Computed values

Formula  Space group  System  Functional  WF [eV]
Y-Rh-Zn compound YRh2Zn2  P4/mbm  (100) surface plane, d_slab = 10.8 Å  rev-vdW-DF2  4.63